Calculated properties

MACE-MPA-0 (machine-learned potential) run on V3Cr6Mo3Ge4 (P1) finished: mixing energy relative to Cr3Mo3Ge2 and V3Cr3Ge2 in the R32 structure = -2.585 meV per atom